First-principles data

The recoil ejection of HfF from the surface of fluorinated ($\bar{1}$11) surface of monoclinic HfO$_{2}$ with 18.3 fluorine atoms per square nanometer (Hf at z$_{top}$ − 2.72 Å (z$_{top}$ = highest atom), HfF kicked as one unit along the outward normal with its shared ligands, bonded to the surface via 4 Hf-O, 3 Hf-F and 1 F-Hf, A = 1.31 nm², T = 0 K) was studied in r2SCAN meta-GGA (remark: not checked against measurements), where its frozen-atom removal energy (to take neutral HfF far away with every atom frozen) equals 19.72 eV.
V_Zn at the a-type TED in zinc(II) oxide in P6$_{3}$mc, #186 (Burgers vector 1/3⟨11-20⟩, line along [0001], glide plane (1-100), core structure: 8 ring, one defect per 10.4 Å of line) was studied in dielectric-dependent r2SCAN hybrid on r2SCAN geometries (remark: the same calculation in r2SCAN missed its lab check in Si; the core shifts or is rebuilt, so it depends on the defects' spacing), where its binding energy to the dislocation (positive if they attract, Fermi level at mid-gap, charge -1 at the core and -2 in the bulk) equals 2.47 eV.
Within LAK on r2SCAN geometries, a Zn atom (bonded to 4 O; 3.50 Å from the defect) at interstitial H (charge -1; as H on metal; nearest metals In at 1.8 Å, Zn at 2.6 Å, In at 3.1 Å, Zn at 3.1 Å and Zn at 3.1 Å) in amorphous InZnO_x (In/Zn = 1/1) (remark: such values missed their lab check; a learned potential made the glass; usually not the lowest form at this charge) is found to have a quadrupole coupling C_Q of ⁶⁷Zn of -19.6 MHz.
Within optB88-vdW//rev-vdW-DF2, H transfer from adsorbed CH$_{3}$CH$_{2}$CH$_{2}$C to the Ni/Si-terminated NiSi(010) surface (unit cell with b < a < c) to give CH$_{3}$CH$_{2}$CHC* and H* (remark: not checked against measurements) is found to have a reaction energy (each species adsorbed separately) of -0.18 eV.
Within HSE06 on HSE06+D3(BJ) geometries, an O atom (bonded to 1 H at 0.99 Å and 3 Hf at 2.23 to 2.52 Å; bonded to the added H; 6.7 Å into the amorphous HfO2 from the interface) at interstitial H (charge +1; 6.7 Å into the amorphous HfO2 from the interface) in a stack of a-HfO$_{2}$-coated WSe$_{2}$ monolayer (remark: one small model of the interface; includes a wider rearrangement of the stack) is found to have an intrinsic-atomic-orbital (IAO) charge of O (ground state) of -0.80 e.
The etch step (*O)2SiF2 + HCl(g) → (*O)SiClF2 + *OH (HCl breaking the Si-O back bond; once the site has reacted with 1 HF) on non-crystalline SiO$_{2}$ with free OH at an areal density of 1.4 nm⁻² (cleavage of the 1.59 Å bond of the Si initially coordinated by F at 1.58 and 1.58 Å and O at 1.59 and 1.61 Å, cell area 1.45 nm²) was studied in r2SCAN+rVV10 (remark: one patch of a glass that a learned potential made; one site of one small amorphous model; the surface is metastable, as it has a lower form), where its length of the new Si-Cl bond in the product equals 1.98 Å and its length of the new O-H bond in the product equals 0.96 Å.
Within r2SCAN meta-GGA, an O atom (bonded to 1 Ga and 3 Zn; 2.87 Å from the defect) at interstitial H (charge -1; as H on metal; nearest metals Ga at 1.6 Å, Zn at 1.8 Å, Ga at 2.9 Å, Ga at 3.2 Å and Zn at 3.2 Å) in amorphous Ga-Zn oxide (Ga:Zn = 2:1) (remark: such values missed their lab check; a learned potential made the glass; usually not the lowest form at this charge) is found to have a quadrupole coupling C_Q of ¹⁷O of 3.40 MHz and a field-gradient asymmetry η of 0.36.
the reaction Hf(CH3NCH2)(N(CH3)2)2(Cp)* → Hf(N(CH3)2)2(Cp)* + CH3NCH2* on Hf/N-terminated HfN(100) was studied in rev-vdW-DF2 (remark: this method puts whole depositions too far uphill), where its reaction energy (each species adsorbed separately) equals 0.05 eV.
Within binary-encounter-Bethe (BEB) theory on G0W0 levels//ωB97X-D3(BJ), gaseous GeCp(OH) (name: (cyclopentadienyl)(hydroxo)germanium) (remark: not checked against measurements) is found to have an electron-impact ionization rate coefficient (Maxwellian electrons, kT = 2 eV) of 7.6e-16 m³/s, an electron-impact ionization rate coefficient (Maxwellian electrons, kT = 3 eV) of 5.1e-15 m³/s, an electron-impact ionization rate coefficient (Maxwellian electrons, kT = 5 eV) of 2.9e-14 m³/s and an electron-impact ionization rate coefficient (Maxwellian electrons, kT = 10 eV) of 1.3e-13 m³/s.
the surface reaction MoN(PF$_{3}$)$_{3}$(ads) → MoN(PF$_{3}$)$_{2}$(ads) + PF$_{3}$(ads) on Mo/N-terminated β-Mo$_{2}$N(001) was studied in harmonic transition-state theory on rev-vdW-DF2 (remark: this method missed its lab check on barriers; the program warned about an electronic state), where its log10 of the forward rate constant in s⁻¹ (200 °C) equals 6.6, its log10 of the forward rate constant in s⁻¹ (300 °C) equals 7.9 and its log10 of the forward rate constant in s⁻¹ (400 °C) equals 8.8.
an O vacancy with 2 N in place of 2 O beside it near the interface of amorphous HfO2 on amorphous SiO2 (0.3 Å into the amorphous HfO2 from interface 1) was studied in r2SCAN meta-GGA (remark: one site in one model; shallow levels aren't counted; involves a charge at which two N have bonded as N2 or its anion; the defect moves or rebonds away from this site; includes a wider rearrangement of the stack), where its stable charge with the Fermi level at the VBM of amorphous HfO2 equals 6 e and its stable charge with the Fermi level at the CBM of amorphous HfO2 equals -2 e.
The point defect $\mathrm{C_{i}}$ in ruthenium aluminide in Pm$\bar{3}$m, #221 (isostructural with CsCl, 108 atomic sites per supercell) was studied in r2SCAN meta-GGA, where its Bader charge of C equals -1.53 e, its shortest C-Al distance equals 1.93 Å, its coordination number of C equals 6, its relaxation volume equals 8.6 Å³, its lowest principal value of the elastic dipole tensor equals 8.6 eV and its middle principal value of the elastic dipole tensor equals 8.6 eV.
A Ga atom (bonded to 5 O; to 4 O without the defect; 2.50 Å from the defect) at an O vacancy (charge +2; the missing O was bonded to 3 Ga; nearest metals Ga at 1.7 Å, Ga at 2.1 Å, Ga at 2.2 Å, Ga at 2.5 Å and Ga at 3.3 Å) in amorphous In-Ga oxide (In:Ga = 1:5) was studied in HSE06 on r2SCAN geometries (remark: such values missed their lab check; a learned potential made the glass), where its quadrupole coupling C_Q of ⁷¹Ga equals -10.8 MHz.
An O atom (bonded to 1 Ga and 3 Zn; 3.95 Å from the defect) at an O vacancy with one H 4.0 Å away (charge -1; as H on metal; the missing O was bonded to 2 Ga and 2 Zn; the metals nearest to the vacant site are Ga at 1.3 Å, Zn at 1.8 Å, Zn at 2.0 Å, Zn at 3.1 Å and Ga at 3.6 Å) in amorphous In-Ga-Zn oxide (In:Ga:Zn = 1:3:6) was studied in HSE06 on r2SCAN geometries (remark: such values missed their lab check; a learned potential made the glass; metals trap two of the electrons, and in HSE06 such forms are almost never as stable as charge +1; includes a lasting rearrangement of the glass), where its quadrupole coupling C_Q of ¹⁷O equals -2.83 MHz.
La on Al's site next to La on Al's site in alpha-Al2O3 in R-3c (charge +1, spin 1/2, about C1 symmetry, nucleus: Al with 6 O at 1.85 to 1.99 Å, 1.87 Å from the atom with the most spin) was studied in PBEsol on HSE06 geometries, where its quadrupole coupling eQVzz/h of ²⁷Al equals 2.66 MHz and its net spin on the atom (in its Voronoi cell) equals -0.003 electrons.
Within r2SCAN meta-GGA, an O atom (bonded to 2 Ga and 1 Zn; 3.48 Å from the defect) at an O vacancy with one H 3.3 Å away (charge -1; as H on metal; the missing O was bonded to 2 Ga and 1 Zn; the metals nearest to the vacant site are In at 1.5 Å, Ga at 1.8 Å, Zn at 2.1 Å, In at 3.2 Å and Ga at 3.3 Å) in amorphous indium gallium zinc oxide with an atomic ratio of In:Ga:Zn = 1:2:1 (remark: such values missed their lab check; a learned potential made the glass; metals trap two of the electrons, and in HSE06 such forms are almost never as stable as charge +1) is found to have a quadrupole coupling C_Q of ¹⁷O of 5.47 MHz and a field-gradient asymmetry η of 0.56.